DFT results

Within DFT-r2SCAN, the 197Au Mössbauer effect in orthorhombic AuMg5 (space group Cmmm, No. 65) is found to have a quadrupole splitting (QS) at the Au site of 0.64 mm/s, a principal EFG component Vzz at the Au site of 6.03 ×10²¹ V/m² and an EFG asymmetry parameter η at the Au site of 0.18.
Within DFT-r2SCAN, the 193Ir Mössbauer effect in orthorhombic IrMo2Ti3 (space group Cmmm, No. 65) is found to have a quadrupole splitting (QS) at the Ir site of 3.01 mm/s, a principal EFG component Vzz at the Ir site of 19.4 ×10²¹ V/m² and an EFG asymmetry parameter η at the Ir site of 0.20.
The 193Ir Mössbauer effect in monoclinic IrMg8Pt2 (space group C2/m, No. 12) was studied in DFT-r2SCAN, where its quadrupole splitting (QS) at the Ir site equals -1.41 mm/s, its principal EFG component Vzz at the Ir site equals -9.12 ×10²¹ V/m² and its EFG asymmetry parameter η at the Ir site equals 0.11.
The 193Ir Mössbauer effect in orthorhombic Ga4IrPdSr2 (space group Amm2, No. 38) was studied in DFT-r2SCAN, where its quadrupole splitting (QS) at the Ir site equals 3.13 mm/s, its principal EFG component Vzz at the Ir site equals 20.1 ×10²¹ V/m² and its EFG asymmetry parameter η at the Ir site equals 0.22.
The 193Ir Mössbauer spectrum of Sc2IrCu (space group P4/mmm) was studied in DFT-r2SCAN, where its quadrupole splitting (QS) at the Ir site equals 0.48 mm/s, its principal EFG component Vzz at the Ir site equals 3.14 ×10²¹ V/m² and its EFG asymmetry parameter η at the Ir site equals 0.00.
The 197Au Mössbauer spectrum of K3Na2AuP2 (space group P63/mmc) was studied in r²SCAN+rVV10, where its quadrupole splitting (QS) at the Au site equals -7.17 mm/s, its principal EFG component Vzz at the Au site equals -67.6 ×10²¹ V/m² and its EFG asymmetry parameter η at the Au site equals 0.00.
Within r²SCAN+rVV10, the 193Ir Mössbauer effect in monoclinic IrLa4Te3 (space group P2/c, No. 13) is found to have a quadrupole splitting (QS) at the Ir site of 5.57 mm/s, a principal EFG component Vzz at the Ir site of 36.0 ×10²¹ V/m² and an EFG asymmetry parameter η at the Ir site of 0.13.
The 193Ir Mössbauer effect in tetragonal IrTa2V (space group P4_2/mmc, No. 131) was studied in DFT-r2SCAN, where its quadrupole splitting (QS) at the Ir site equals 1.27 mm/s, its principal EFG component Vzz at the Ir site equals 8.13 ×10²¹ V/m² and its EFG asymmetry parameter η at the Ir site equals 0.31.
Within DFT-r2SCAN, the 197Au Mössbauer spectrum of Nb3PdAu (space group I4mm) is found to have a quadrupole splitting (QS) at the Au site of -1.33 mm/s, a principal EFG component Vzz at the Au site of -12.5 ×10²¹ V/m² and an EFG asymmetry parameter η at the Au site of 0.00.
Within DFT-r2SCAN, the 193Ir Mössbauer effect in monoclinic CoIr2La8Ru (space group P2/m, No. 10) is found to have a quadrupole splitting (QS) at the Ir site of -1.97 mm/s, a principal EFG component Vzz at the Ir site of -11.2 ×10²¹ V/m² and an EFG asymmetry parameter η at the Ir site of 0.96.
The 197Au Mössbauer effect in monoclinic Au2KRb3Sb2 (space group Pm, No. 6) was studied in r²SCAN+rVV10, where its quadrupole splitting (QS) at the Au site equals -5.25 mm/s, its principal EFG component Vzz at the Au site equals -49.5 ×10²¹ V/m² and its EFG asymmetry parameter η at the Au site equals 0.04.
The 197Au Mössbauer effect in rhombohedral Au6RhZn12 (space group R-3m, No. 166) was studied in DFT-r2SCAN, where its quadrupole splitting (QS) at the Au site equals -2.51 mm/s, its principal EFG component Vzz at the Au site equals -22.5 ×10²¹ V/m² and its EFG asymmetry parameter η at the Au site equals 0.58.
Within DFT-r2SCAN, the 197Au Mössbauer spectrum of Ni3AuAl2 (space group P4/mmm) is found to have a quadrupole splitting (QS) at the Au site of -0.01 mm/s.
Within r²SCAN+rVV10, the 197Au Mössbauer effect in trigonal Au6Cs3S5Tl (space group P31m, No. 157) is found to have a quadrupole splitting (QS) at the Au site of -5.69 mm/s, a principal EFG component Vzz at the Au site of -53.6 ×10²¹ V/m² and an EFG asymmetry parameter η at the Au site of 0.08.
Within DFT-r2SCAN, the 193Ir Mössbauer effect in orthorhombic Ge2IrLa (space group Immm, No. 71) is found to have a quadrupole splitting (QS) at the Ir site of -2.88 mm/s, a principal EFG component Vzz at the Ir site of -16.5 ×10²¹ V/m² and an EFG asymmetry parameter η at the Ir site of 0.93.
Within DFT-r2SCAN, the 197Au Mössbauer effect in tetragonal AlAu2Mg2 (space group P4/mbm, No. 127) is found to have a quadrupole splitting (QS) at the Au site of 0.80 mm/s, a principal EFG component Vzz at the Au site of 7.57 ×10²¹ V/m² and an EFG asymmetry parameter η at the Au site of 0.03.
The 193Ir Mössbauer spectrum of Y2IrZnC (space group P4/mmm) was studied in DFT-r2SCAN, where its quadrupole splitting (QS) at the Ir site equals -9.37 mm/s, its principal EFG component Vzz at the Ir site equals -60.7 ×10²¹ V/m² and its EFG asymmetry parameter η at the Ir site equals 0.00.
The 197Au Mössbauer spectrum of SrPtAuAl2 (space group P4/nmm) was studied in DFT-r2SCAN, where its quadrupole splitting (QS) at the Au site equals 0.94 mm/s, its principal EFG component Vzz at the Au site equals 8.85 ×10²¹ V/m² and its EFG asymmetry parameter η at the Au site equals 0.00.
Within DFT-r2SCAN, the 193Ir Mössbauer effect in rhombohedral CaCoGa4Ir2 (space group R-3m, No. 166) is found to have a quadrupole splitting (QS) at the Ir site of -0.35 mm/s, a principal EFG component Vzz at the Ir site of -2.05 ×10²¹ V/m² and an EFG asymmetry parameter η at the Ir site of 0.78.
Within DFT-r2SCAN, the 197Au Mössbauer effect in tetragonal Au2CdF8 (space group P4/mcc, No. 124) is found to have a quadrupole splitting (QS) at the Au site of -2.43 mm/s, a principal EFG component Vzz at the Au site of -22.9 ×10²¹ V/m² and an EFG asymmetry parameter η at the Au site of 0.14.
Within DFT-r2SCAN, the 193Ir Mössbauer effect in orthorhombic IrMoRh2 (space group Amm2, No. 38) is found to have a quadrupole splitting (QS) at the Ir site of 0.63 mm/s, a principal EFG component Vzz at the Ir site of 3.91 ×10²¹ V/m² and an EFG asymmetry parameter η at the Ir site of 0.51.
The 193Ir Mössbauer effect in tetragonal IrNbRh2 (space group P4/mmm, No. 123) was studied in DFT-r2SCAN, where its quadrupole splitting (QS) at the Ir site equals -0.96 mm/s, its principal EFG component Vzz at the Ir site equals -6.25 ×10²¹ V/m² and its EFG asymmetry parameter η at the Ir site equals 0.00.
The 197Au Mössbauer effect in rhombohedral Au3Br4ClCs8 (space group R-3m, No. 166) was studied in r²SCAN+rVV10, where its quadrupole splitting (QS) at the Au site equals -0.05 mm/s, its principal EFG component Vzz at the Au site equals -0.42 ×10²¹ V/m² and its EFG asymmetry parameter η at the Au site equals 0.84.
Within DFT-r2SCAN, the 193Ir Mössbauer effect in tetragonal BaInIrMg2 (space group P4/mmm, No. 123) is found to have a quadrupole splitting (QS) at the Ir site of -1.12 mm/s, a principal EFG component Vzz at the Ir site of -7.29 ×10²¹ V/m² and an EFG asymmetry parameter η at the Ir site of 0.00.